{"compound": "the reaction TaH2Cp2* → TaH2(Cp)* + (Cp)* on Si-terminated TaSi2(10-12)", "method": "rev-vdW-DF2", "remark": "the barrier may be far too high, as the path may not begin at the reactant's lowest pose", "d_TS(Ta-C), breaking bond [Å]": 3.22, "magnitude of the imaginary frequency at the transition state in the rigid-slab approximation [cm^-1]": 27, "q_Bader(ads) at the TS [e]": -0.61, "ZPE correction to E_a,fwd [eV]": -0.06}
{"compound": "splitting of Ta(CH3)Cl* into TaCl* and CH3* on the Al3Ta(110) surface with aluminum as the outermost layer", "method": "rev-vdW-DF2", "remark": "the saddle has no imaginary mode on a rigid slab", "d_TS(Ta-C), breaking bond [Å]": 3.33, "q_Bader(ads) at the TS [e]": -1.54, "ZPE correction to E_a,fwd [eV]": 0.00}